Computed values

## nickel (Ni) (Fm-3m), single B-step kink (close-packed step, triangular microfacet) on (111), unreconstructed, from the vicinal (13 15 7) surface with kinks 8.6 Å apart and terraces 7.1 Å wide
r2SCAN+rVV10 on rescaled PBEsol geometries results
remark: this method missed its lab check
kink formation energy: 257 meV
mean distance between thermal kinks (estimated at 25 °C for independent kinks): 2700 nm
mean distance between thermal kinks (estimated at 200 °C for independent kinks): 68 nm
mean distance between thermal kinks (estimated at 400 °C for independent kinks): 11 nm

## AlIr (Pm-3m), N at a vacancy of Ir near Ir on Al's site
RPBE + defect scattering theory results
remark: not checked against measurements; spin-orbit coupling would change it
residual resistivity in the dilute limit: 108 μΩ cm per at.%

## In-Zn-O in the amorphous phase (In:Zn at. ratio 2:1), In atom (bonded to 7 O; 3.89 Å from the defect) at interstitial H (charge -1; as H on metal; nearest metals In at 1.8 Å, Zn at 2.2 Å, Zn at 2.5 Å, In at 2.7 Å and In at 3.0 Å)
LAK on r2SCAN geometries results
remark: such values missed their lab check, which had only other elements; a learned potential made the glass; usually not the lowest form at this charge; includes a lasting rearrangement of the glass
quadrupole coupling C_Q of ¹¹⁵In: -88 MHz

## ZnCl2(100) (δ polymorph), reaction Zn* + PEt3(g) → Zn(PEt3)* at a top Zn atom (originally bonded to 4 Cl), 1.82 nm² cell
RPBE//r2SCAN+rVV10 results
remark: not checked against measurements
reaction energy of the ligand's uptake: -0.13 eV

## clean (110) face of GaP, reaction Mg(C5H5)2(g) → MgC5H5* + C5H5* (dissociative adsorption; MgC5H5 goes to the Ga atom and C5H5 to the P atom) at two top atoms that face each other across a trough (bare Ga and bare P), 1.25 nm² cell
ωB97M-V//r2SCAN+rVV10 results
remark: r2SCAN+rVV10 missed its lab check on barriers; the saddle covers only part of the step
activation barrier (from the adsorbed state): 1.30 eV
transition-state energy (relative to the separated reactants): 0.20 eV
reverse barrier (largest rise from a minimum to a saddle): 0.37 eV
overall barrier (largest rise from any state to a later one): 1.30 eV

## α-quartz SiO2 (10-10) slab, vicinal silanol coverage 7.6 nm⁻², etch step (*O)2SiF2 + HF(g) + NH3(g) → (*O)SiF3 + *OH + NH3(g) (HF breaking the Si-O back bond, with NH3 as the proton's relay; once the site has reacted with 1 HF), 1.31 nm² cell
HSE06-D3(BJ)//r2SCAN+rVV10 with a ωB97M-V cluster correction results
remark: not checked against measurements; a better way to the gas may need less
desorption energy of the gaseous product: 0.51 eV

## a-InGaZnO (In:Ga:Zn = 1:2:1), O atom (bonded to 1 In, 1 Ga and 2 Zn; 2.54 Å from the defect) at an O vacancy holding one H (charge -1; as H on metal; the missing O was bonded to 1 In, 1 Ga and 1 Zn; nearest metals Ga at 1.8 Å, Zn at 2.1 Å, In at 2.6 Å, Zn at 3.0 Å and Ga at 3.2 Å)
LAK on r2SCAN geometries results
remark: such values missed their lab check; a learned potential made the glass; it may ionize in a larger cell; metals trap two of the electrons, and in HSE06 such forms are almost never as stable as charge +1; the sign means little, as η is near 1
quadrupole coupling C_Q of ¹⁷O: -3.27 MHz

## AlN (wurtzite), Be content 25% and Si content 25% of cation sites, stress-free, one quasi-random Al24Be12Si12N48 cell, uniform polarization reversal through the layered hexagonal structure
r2SCAN+rVV10 results
volume per cation site (at the transition state): 18.00 Å³
c/a ratio (at the transition state): 1.337
calculated band gap (at the transition state): 2.63 eV

## Sb at the Σ17 (530)[001] symmetrical tilt grain boundary in body-centred cubic Mo, one solute atom per 0.87 nm²
r²SCAN results
remark: only its sign was checked against measurements
Rice-Wang change in the work of separation per solute atom (negative if embrittling) (solute at its most stable site on either fracture surface): -2.68 eV
change in the work of separation per area (solute at its most stable site on either fracture surface): -0.49 J/m²

## reaction Ti(N(CH3)2)2Cl2* → Ti(CH3NCH2)(N(CH3)2)Cl2* + H* on Si-terminated C54-TiSi2(111) precovered with 7.3 CH3 per nm², 1.36 nm² cell
harmonic transition-state theory on RPBE//rev-vdW-DF2 results
remark: the surface itself rearranges; the layer rearranges into a lower form than its reference; an adsorbed state may be short-lived; the layer has a lower arrangement that the search missed; counts from the reactant's rearranged layer; may include a further rebuilding of the surface; may be too fast, as any rise to the separated fragments isn't counted; the reactant is unbound in this method, so this means little
log10 of the forward rate constant in s⁻¹ (200 °C): -9.2
log10 of the forward rate constant in s⁻¹ (300 °C): -5.5
log10 of the forward rate constant in s⁻¹ (400 °C): -2.8

## palladium silicide (Pd2Si) (P-62m), aluminum diffusing by the vacancy mechanism, on Pd's site, paired with a vacancy of Pd
RPBE on r2SCAN geometries results
remark: the same calculation in r2SCAN missed its lab check
activation energy of diffusion at a fixed vacancy concentration: 0.85 eV

## magnesium aluminum oxide spinel (Fd-3m), ruthenium on the magnesium site (Ru(Mg))
r²SCAN results
Bader charge of the Ru atom (defect charge -2): -0.08 e

## Ir(CH2CHCH2)(CO)3* dissociation to Ir(CH2CHCH2)(CO)2* + CO* on CO-precovered Ir(111) (5.6 CO nm⁻²), 1.61 nm² cell
r2SCAN+rVV10//rev-vdW-DF2 results
remark: the same calculation in rev-vdW-DF2 missed its lab check on clean surfaces' barriers; the barrier may be far too high, as the path may not begin at the reactant's lowest pose; the clean surface's value is doubtful; it binds differently on the clean surface
energy of the transition state less that on the clean surface, both relative to the gas: 1.40 eV

## cobalt monosilicide (CoSi) (P213), Co randomly substituted for Si, 3.1 per 100 lattice sites, or 6% of the Si sites, begun with parallel moments
GGA-PBEsol results
density of states at the Fermi level: 0.55 states/(eV atom)

## dissociation of adsorbed CH3CH2CH2CH2 into adsorbed CH3CH2CH2CH and H on Rh(100)
r2SCAN+rVV10//rev-vdW-DF2 results
remark: the same calculation in rev-vdW-DF2 missed its lab check
activation barrier from the adsorbed reactant: 0.28 eV

## ZB indium(III) phosphide, magnesium–phosphorus complex (Mg(In)–P(In)), charge 0, spin 1/2, about C1 symmetry, nucleus: P with 1 P at 2.27 Å and 3 In at 2.61 to 2.68 Å, 4.0 Å from the atom with the most spin
r2SCAN on HSE06 geometries results
net spin on the atom (in its Voronoi cell): 0.067 electrons

## bulk solid phase of CuCl (F-43m), etch reaction CuCl(s) + DME(g) → CuCl(DME)(g) (DME = 1,2-dimethoxyethane)
ωB97M-V//r2SCAN+rVV10 results
remark: only r2SCAN+rVV10 has a lab check's verdict
overall reaction energy per atom removed: 0.87 eV

## In-Ga-O in the amorphous phase (In:Ga at. ratio 2:1), O atom (neighbours In at 2.08 Å (which has 6 O), In at 2.11 Å (6 O), In at 2.26 Å (7 O)), defect-free, quenched sample 2, 1 eV broadening, energy scale calibrated to ZnO's measured peak
LAK with a full core hole on r2SCAN geometries results
remark: not checked against measurements; a learned potential made the glass
peak cross-section of the O K-edge absorption (1st of 4 peaks): 1.21 Mb
peak cross-section of the O K-edge absorption (2nd of 4 peaks): 0.57 Mb
peak cross-section of the O K-edge absorption (3rd of 4 peaks): 0.63 Mb
peak cross-section of the O K-edge absorption (4th of 4 peaks): 0.48 Mb

## normal Si–N bond at the polar-face nitrided SiO2/4H-SiC interfaces, 1.2 Å into the 4H-SiC from interface 2, the C face, (000-1), of 4H-SiC against nitrided SiO2, total charge 0, reaction: Si-N + H2 → Si-H + H-N
r²SCAN results
remark: one path at one site in one model; not checked against measurements
energy of the initial state relative to the neutral site alone and H2 in the gas: 0.30 eV
energy of the transition state relative to the neutral site alone and H2 in the gas: 2.10 eV
energy of the final state relative to the neutral site alone and H2 in the gas: 1.41 eV

## molybdenum phosphide (MoP) (P-6m2), magnesium on the molybdenum site (Mg(Mo)), rich limits set by the pure elements or spontaneous vacancies, ignoring other compounds
RPBE on r2SCAN geometries results
remark: not checked against measurements
solution energy (Mo-rich, Mg from bulk Mg): 1.56 eV
solution energy (P-rich, Mg from bulk Mg): 0.30 eV

## a-InGaZnO (In:Ga:Zn = 10:1:1), O atom (bonded to 2 In, 1 Ga and 1 Zn; 2.92 Å from the defect) at an O vacancy with one H 2.7 Å away (charge -1; as H on metal; the missing O was bonded to 3 In; the metals nearest to the vacant site are Ga at 1.6 Å, In at 2.1 Å, In at 2.1 Å, In at 2.2 Å and In at 3.9 Å)
r²SCAN results
remark: not checked against measurements; a learned potential made the glass; it may ionize in a larger cell; metals trap two of the electrons, and in HSE06 such forms are almost never as stable as charge +1; without the cell's charged background, about 0.2 eV higher per unit of positive charge; with the core hole its sign may differ
initial-state O 1s binding-energy shift (relative to its element's mean in the defect-free film): -0.14 eV
initial-state O 1s binding-energy shift (relative to the same atom without the defect): 0.09 eV

## silicon carbide (SiC) (F-43m), indium replacing silicon at the carbon core of the Lomer edge dislocation, Burgers vector 1/2⟨110⟩, line along ⟨110⟩, glide plane (001), core structure: 5/7 ring, one defect per 12.3 Å of line
r²SCAN results
remark: this method missed its lab check in Si; the crystal between the cell's cores is strongly sheared
binding energy to the dislocation (positive if they attract, charge -1): 2.61 eV

## wurtzite gallium(III) nitride, manganese–vacancy complex (Mn(Ga)–V(N)), charge +3, spin 2, about Cs symmetry, nucleus: N with 1 Mn at 1.88 Å and 3 Ga at 1.93 to 1.99 Å, 1.88 Å from the atom with the most spin, mean of 2 alike
HSE results
net p spin on the atom (in its PAW sphere): -0.018 electrons

## In-Zn-O in the amorphous phase (In:Zn at. ratio 5:1), O atom (bonded to 3 In and 1 Zn at 2.04 to 2.34 Å), defect-free, quenched sample 5
HSE06 on r2SCAN geometries results
remark: such values missed their lab check; a learned potential made the glass; the sign means little, as η is near 1
quadrupole coupling C_Q of ¹⁷O: 2.68 MHz

## inward diffusion of F at the Al/Co-terminated CoAl(110) surface, the most weakly bound atom of an adsorbed layer of 10.3 F atoms/nm² (7 per cell), with the others left on the surface, from its most stable site on the surface to that 2.15 to 4.3 Å deep
rev-vdW-DF2 + harmonic transition-state theory results
remark: not checked against measurements; magnetic, but relaxed without spin; metastable, as a structure with another adatom moved lies lower; the saddle leads to a state with another adatom moved
log10 of the rate constant in s⁻¹ (200 °C): -29.2
log10 of the rate constant in s⁻¹ (300 °C): -21.9
log10 of the rate constant in s⁻¹ (400 °C): -16.8

## trimolybdenum silicide (Mo3Si) (Pm-3n), platinum diffusing interstitially
PBEsol on r2SCAN geometries results
remark: not checked against measurements; a lower, disordered structure isn't counted
migration barrier (in all three dimensions): 1.45 eV
solution energy at the highest saddle (against bulk Pt): 7.20 eV

## Mg atom occupying an Ni site in amorphous Ni50Zr50, mean over sites
r²SCAN results
remark: not checked against measurements; a learned potential made the glass; only 2 sites gave a value
substitution energy (against bulk Mg and bulk Ni): 1.98 eV

## gaseous CoEt(CO)4, name: tetracarbonyl(ethyl)cobalt
binary-encounter-Bethe (BEB) theory on G0W0 levels//ωB97X-D3(BJ) results
remark: not checked against measurements
peak total electron-impact ionization cross section: 21.6 Å²
electron energy at the peak of the ionization cross section: 94 eV

## Si self-diffusion along the Σ9 (114)[1-10] symmetric tilt grain boundary in diamond-cubic Si, charge 0
DD-PBE0 results
remark: not checked against measurements; not relaxed in its magnetic state
activation energy in the easiest direction minus the bulk's: -1.54 eV

## bare tetragonal SrTiO3(001), SrO-ended, ordered monolayer of C6H6O (R-OH → RO* + H*, R = phenyl, H* on a surface anion), 3.3 molecules per nm², 1 per cell
BEEF-vdW on rev-vdW-DF2 geometries results
remark: this kind of calculation missed its lab check; such changes were mostly too negative
change in work function on coating (the step in the vacuum level, with no band bending): 2.24 eV

## antimonselite (antimony(III) selenide), boron on the selenium site (B(Se)), on the 4c site with 5 Sb neighbours at a mean 3.00 Å
r2SCAN+rVV10 with HSE06 band edges results
remark: an unsure finite-size correction
transition level above valence band (+5/+3): 0.32 eV
transition level below conduction band (+5/+3): 1.09 eV

## interstitial H near the Al2O3/As-terminated GaAs(001) interface, 7.3 Å into the GaAs from interface 2, the lower As-terminated (001) face of GaAs against Al2O3, bonded to 1 As + 1 Ga at charge +1, bonded to 1 Ga at charge -1
TASK results
remark: one site in one model; its depth differs with its charge; the same calculation in HSE06 missed its lab check
transition level above valence band of GaAs (+1/-1): 0.78 eV